{"compound": "LiScRhPt", "space_group": "F-43m", "method": "WC", "ΔHf [eV atom⁻¹]": -0.79}
{"compound": "Ba2Mg2PBiO", "space_group": "Cm, no. 8", "method": "DFT-LDA", "remark": "doubtful: it includes the strain energy of another functional's geometry", "ΔHf [eV atom⁻¹]": -1.51}
{"compound": "Ti2CrIr2NiIn2", "space_group": "P-4m2", "method": "r²SCAN", "remark": "doubtful", "ΔHf [eV atom⁻¹]": -0.45}
{"compound": "Cs2SiF6", "space_group": "Fm-3m, no. 225", "measured": "formation enthalpy = -2801 kJ/mol (298 K)", "method": "LAK", "remark": "doubtful: it includes the strain energy of another functional's geometry", "ΔHf [eV atom⁻¹]": -3.45}
{"compound": "KAg2AsCl6", "space_group": "R-3, no. 148", "method": "WC", "ΔHf [eV atom⁻¹]": -0.95}
{"compound": "La2Pd2Cd", "space_group": "P4/mbm, no. 127", "method": "OFR2", "remark": "doubtful: it includes the strain energy of another functional's geometry", "ΔHf [eV atom⁻¹]": -0.76}
{"compound": "C7H7ClN2O", "space_group": "P-1, no. 2", "method": "r2SCAN+D3(BJ)", "ΔHf [eV atom⁻¹]": -0.27}
{"compound": "Sc3Au2Al4", "space_group": "C2/m, no. 12", "method": "HSE", "ΔHf [eV atom⁻¹]": -0.70}